Calculated properties

## Ag2Li2Ta3NbO12 (R3)
SevenNet-0 (machine-learned potential) results
G_Hill: 44.50 GPa
Young's modulus E in the Hill approximation: 116.8 GPa
C11: 170.2 GPa
C12: 67.14 GPa
C13: 68.22 GPa
C33: 187.6 GPa

## zinc-blende GeSi (No. 216)
GGA-PBE results
G_Hill: 56.22 GPa
Young's modulus E in the Hill approximation: 134.6 GPa
structural energy difference relative to the Imm2 form: 3.71 meV/atom
VRH Poisson's ratio: 0.197
Vickers hardness HV from an empirical formula: 8.490 GPa

## AgNi2Ti (No. 225)
EAM (force field) results
remark: doubtful: the cell is unstable against strain in DFT
G_Hill: 32.96 GPa
Young's modulus E in the Hill approximation: 90.77 GPa
C11: 132.2 GPa
C12: 118.5 GPa
C44: 79.93 GPa
VRH Poisson's ratio: 0.377

## Al8N5P3 (P3m1)
PET-OMat-S (machine-learned potential) results
G_Hill: 53.98 GPa
Young's modulus E in the Hill approximation: 141.2 GPa
C11: 197.7 GPa
C12: 63.77 GPa
C13: 88.75 GPa
C33: 239.1 GPa

## titanium orthosilicate (No. 5)
rigid-ion Morse (force field) results
G_Hill: 23.38 GPa
Young's modulus E in the Hill approximation: 51.80 GPa

## MgCo5O6 (Cm)
rigid-ion Morse (force field) results
G_Hill: 33.05 GPa
Young's modulus E in the Hill approximation: 90.64 GPa
VRH Poisson's ratio: 0.371
longitudinal sound speed in the polycrystalline material: 5.804 km/s
polycrystalline transverse sound velocity: 2.627 km/s
θD from the mean sound velocity: 385.3 K

## Co3GePdSi3 (No. 146)
MACE-MPA-0 (machine-learned potential) results
G_Hill: 76.90 GPa
Young's modulus E in the Hill approximation: 204.3 GPa
C11: 300.4 GPa
C12: 143.9 GPa
C13: 141.1 GPa
C33: 333.0 GPa

## Mg2TiHfO6 (R3)
SevenNet-l3i5+D3(BJ) (machine-learned potential) results
G_Hill: 77.05 GPa
Young's modulus E in the Hill approximation: 198.7 GPa
C11: 296.3 GPa
C12: 139.1 GPa
C13: 85.79 GPa
C33: 228.0 GPa